DFT results

| Crystal | System | Functional | Remark | Result |
|---|---|---|---|---|
| OH-terminated SiO2(101) (α-cristobalite, single silanols, 4.9 OH nm⁻²) | etch step (*O)3Si(NH2) + HF(g) + H2O(g) → (*O)3SiF + H2O(g) + NH3(g) (HF replacing NH2, with H2O as the proton's relay), simulation box with 1.63 nm² in-plane area | HSE06-D3(BJ)//r2SCAN+rVV10 | - | calculated pre-reaction bandgap of the thin slab with surface states 6.96 eV; slab HOMO energy vs. vacuum before the reaction step -8.25 eV; LUMO level of the slab before the etch step (E_vac = 0) -1.28 eV; calculated post-step slab gap (thin slab, incl. surface states, free of gaseous products) 7.65 eV; slab HOMO energy vs. vacuum after reaction, with any gas-phase product removed -9.14 eV; E_LUMO − E_vac of the slab (after the step, any gaseous product desorbed) -1.49 eV |
| Si(100)-(2×1), with one H on each dimer atom | etch step (*Si)2(*SiH)SiF + HF(g) + H2O(g) → (*Si)2SiF2 + *SiH2 + H2O(g) (HF breaking the Si-Si dimer bond, with H2O as the proton's relay; biaxially strained by +2%), 1.23 nm² cell | HSE06-D3(BJ)//r2SCAN+rVV10 | its k-points omit Γ, so the gap may be too wide; the saddle covers only part of the step | calculated Eg of the thin slab at the TS, surface states included 1.81 eV |
| β-Si3N4(0001) with 6.0 NH2 and 6.0 NH per nm² | etch step (*N)2(*NH)Ge(NH2) + HF(g) + H2O(g) → (*N)2(*NH)GeF + H2O(g) + NH3(g) (HF replacing NH2, with H2O as the proton's relay; Ge in place of the reacting Si atom), 1.50 nm² cell | HSE06-D3(BJ)//r2SCAN+rVV10 | - | calculated pre-reaction bandgap of the thin slab with surface states 4.15 eV; slab HOMO energy vs. vacuum before the reaction step -4.89 eV; LUMO level of the slab before the etch step (E_vac = 0) -0.75 eV; calculated post-step slab gap (thin slab, incl. surface states, free of gaseous products) 4.39 eV; slab HOMO energy vs. vacuum after reaction, with any gas-phase product removed -5.09 eV; E_LUMO − E_vac of the slab (after the step, any gaseous product desorbed) -0.70 eV |